First-principles data

P-3m1 Ge2As2Te5 (0001)/Pca2_1 ZrO2 (100) heterointerface by r2SCAN+rVV10 with HSE06 band edges -> valence-band offset (Ge2As2Te5 minus ZrO2) 3.19 eV, conduction-band offset (Ge2As2Te5 minus ZrO2) -1.86 eV
Al (001) on a SnO2 (110) substrate by r2SCAN+rVV10 (remark: this method failed its lab check) -> interfacial work of separation 1.84 J/m^2, effective work of adhesion min(W_sep, 2γ_metal) 1.84 J/m^2, contact angle (CA) 58 °
Al (001) on a TiSi-terminated Ti5Si3 (10−11) substrate by r2SCAN+rVV10 (remark: this method failed its lab check) -> interfacial work of separation 2.70 J/m^2, effective work of adhesion min(W_sep, 2γ_metal) 2.39 J/m^2, contact angle (CA) 0 °
Co3Hf deposited on amorphous SiO2 by r2SCAN with HSE06 band edges (remark: a learned potential made the glass; doubtful) -> hole barrier height 5.395 eV